Simulation summary

Ba3SrFe4O10 [C2]; r²SCAN; E_f: -2.31 eV per atom